formula, space group, case, functional, remark, result
cubic K₂YO₆I(110), Fm3̄m, film thickness 11.6 Å, DFT (PBEsol), -, surface energy 1.17 J m-2
monoclinic GaAl₄P₄As(010), Cm, film thickness 5.8 Å, DFT (PBEsol), -, calculated E_gap 0.35 eV
monoclinic indium gallium aluminum sulfide In₂GaAlS₆, C2/c, -, PET-OMAD-S (machine-learned potential), -, bulk modulus B 31 GPa
monoclinic Pd-Ni-Ag-Sn compound Pd₆NiAg₂Sn₃, C2/m, -, DFT (r2SCAN), doubtful: it includes the strain energy of another functional's geometry, mixing enthalpy with respect to P4/mmm Pd₂NiSn and P4/mmm Pd₂AgSn 10.64 meV/atom
triclinic CuInTeS, P1, -, vdW-DF2, -, average volume per atom 28.9 Å³/atom
tetragonal potassium sodium niobium selenide K₂NaNbSe₄(100), I4̄2m, film thickness 15.9 Å, hybrid DFT (HSE06), "doubtful: the cells may differ in a second way, such as a distortion that only some of them made, so their differences needn't come from the stated change", calculated smallest direct gap 2.483 eV
tetragonal RbKNaReO₄, I4̄, -, SCAN+rVV10, -, average volume per atom 17.4 Å³/atom
tetragonal Ti-In compound Ti₂In₅, P4/mbm, "silver on the titanium site (Ag_{Ti}), 1/8 substitution", DFT (r2SCAN), -, substitution energy E_sub 1.37 eV
rhombohedral Nb-Co-Zn compound Nb₂Co₃Zn₂, R3̄m, -, MACE-MPA-0 (machine-learned potential), without LO-TO splitting, highest-frequency Γ mode without LO–TO splitting 244 cm-1
MgNi6Ge6, P6/mmm, "(10-11) surface, 7.6 Å film", DFT (PBEsol), -, WF 4.75 eV
monoclinic LiCO₂, P2₁/c, "silicon on the carbon site (Si_{C}), doped with 25% silicon", DFT (LDA), doubtful: it relaxed to a cell whose proportions differ from the given one's by over 8%, calculated largest gap near E_F 2.575 eV; calculated highest occupied to lowest unoccupied eigenvalue gap 2.575 eV
GaAl5P6, P31m, -, B1WC, -, calculated largest gap near E_F 2.519 eV; calculated highest occupied to lowest unoccupied eigenvalue gap 2.519 eV
Ga2NAs, R3m, "(11-20) surface, 5.4 Å film", WC, -, valence band maximum below the vacuum level 4.89 eV
hexagonal Ti₃Sn(101̄1), -, film thickness 10.3 Å, HISS, -, calculated E_gap 0.00 eV
tetragonal GeSi₅N₈, I4̄, "neutral interstitial nitrogen (Nᵢ), supercell of 28 atoms", DFT (r2SCAN), -, M_tot per cell 1 μB; largest single-site spin moment (m_max) 0.385 μB
orthorhombic Ba₅Se₂S₂Te, Immm, -, MACE-MPA-0 (machine-learned potential), -, formation energy per atom -1.99 eV atom⁻¹
Sn5Ge7, P2, "Si substituting for Ge (site 4 of 4), 1 in 14", DFT (PBEsol), -, substitution energy E_sub 0.17 eV
cubic Nb-Cr compound Nb₃Cr, Fm3̄m, "neutral niobium vacancy (V_{Nb}) (next to 4 Cr and 4 Nb), supercell of 32 atoms", DFT (LDA), -, density of states N(E) averaged over approximately E_F ± 0.4 eV 1.225 states/eV per atom
rhombohedral lanthanum oxide La₂O₃, R3̄c, "nitrogen on the oxygen site (N_{O}), 1/18 substitution", DFT (r2SCAN), -, M_tot per cell 1 μB; largest single-site spin moment (m_max) 0.767 μB
francium platinum iodide Fr₂PtI₆, -, "(111)-cut slab, about 13 Å thick, orientation given in the ordered crystal's axes, with rubidium in place of the outermost francium", DFT (PBEsol), -, valence band maximum below the vacuum level 5.51 eV
monoclinic Fe-Ga-Al compound Fe₆Ga₂Al, C2/m, "neutral aluminum-on-iron antisite defect (Al_{Fe}) (next to 1 Al, 9 Fe and 4 Ga), 27-atom supercell, referenced to the pure elements", PET-OMat-S (machine-learned potential), -, defect formation enthalpy ΔH_f -0.02 eV
monoclinic Hf₂ZrS₄Se₂, C2, -, r2SCAN+D3(BJ), doubtful, CBM effective mass 0.60 m_0
monoclinic silver zinc gallium sulfide AgZnGaS₃(010), Cm, film thickness 9.5 Å, DFT (LDA), -, calculated E_gap 1.59 eV
PtPd4InGe, P4/mmm, "Ag substituting for Pt, 1 in 4", r2SCAN+rVV10, -, density of states N(E) averaged over approximately E_F ± 0.4 eV 0.298 states/eV per atom
Mg2WO5, Cmcm, -, DD-r2SCANH, -, calculated largest gap near E_F 5.118 eV; calculated highest occupied to lowest unoccupied eigenvalue gap 5.118 eV
tetragonal barium copper nitride BaCuN, P4₂/mmc, "neutral nitrogen vacancy (V_{N}), 24-atom supercell, referenced to the pure elements", PET-OMAD-S+D3(BJ) (machine-learned potential), -, defect formation enthalpy ΔH_f 2.12 eV
Y3PtAl3Si2, P-62m, "neutral Y-on-Al antisite, 27-atom cell, from the pure elements", optB88-vdW, doubtful: it includes the strain energy of another functional's geometry, defect formation enthalpy ΔH_f 1.37 eV
orthorhombic Cu-In-Sn compound Cu₂InSn, Pmmn, -, DFT (LDA), doubtful: it includes the strain energy of another functional's geometry, formation energy per atom 0.00 eV atom⁻¹
tetragonal Ir-Pt-Al compound Ir₄PtAl₅, P4/mmm, -, DFT (LDA), doubtful: it includes the strain energy of another functional's geometry, formation energy per atom -0.98 eV atom⁻¹
WCr4, I4/m, "(110) surface, 13.7 Å film", DFT (r2SCAN), -, density of states N(E) averaged over approximately E_F ± 0.2 eV 0.683 states/eV per atom
monoclinic calcium iridium germanide Ca₃Ir₂Ge₄(010), C2/m, film thickness 4.3 Å, DFT (r2SCAN), doubtful, density of states N(E) averaged over approximately E_F ± 0.2 eV 0.427 states/eV per atom
hexagonal Ti-Zn-Ga compound TiZnGa, P6̄m2, -, TM, -, density of states N(E) averaged over approximately E_F ± 0.2 eV 0.423 states/eV per atom; mean carrier speed at the Fermi energy 3.551 10⁵ m/s